DFT results

[PBE0] ordered Hf0.5Ti0.5Ge0.5Si0.5O4 (#6) (remark: doubtful: it includes the strain energy of another functional's geometry): energy of mixing from HfGe2SiO8 and HfTi2SiO8 in the Pm structure = -1.921 meV/atom